Simulation summary

We ran r2SCAN+SOC on the Te_Se defect (site 1 of 3) in a sheet of Hf₂SSe₃ (1-in-18 replacement) (remark: doubtful: it includes the strain energy of another functional's geometry) and found that its substitution energy E_sub is 0.88 eV.